Calculated properties

We ran hybrid DFT (HSE06) on KAlSe2 [C2/c, monoclinic] and found that its computed energy gap is 3.8 eV.

We ran GW (G0W0 from r2SCAN) on ordered Mg0.25Hg0.5Cd0.25Se [I-42m, tetragonal] and found that its computed energy gap is 1.3 eV.

We ran DFT (r2SCAN) on ordered Hf0.5Ti0.5IrSb [Pm, monoclinic] and found that its computed energy gap is 1.2 eV.

When SnAsTe3 [P21/m, monoclinic] is calculated with hybrid DFT (HSE06), the computed energy gap is 0.0 eV.

We ran hybrid DFT (HSE06) on Na8TiAs4 [Fd-3m, cubic] and found that its computed energy gap is 1.8 eV.

When MnB2O4 [C2/c, monoclinic] is calculated with r2SCAN+U, the computed energy gap is 4.7 eV.

We ran DFT (r2SCAN) on RbNH2SO3 [Pbca, orthorhombic] and found that its computed energy gap is 6.1 eV.

When Tl3U2TiSe6 [C2/m] is calculated with hybrid DFT (HSE06), the computed energy gap is 0.3 eV.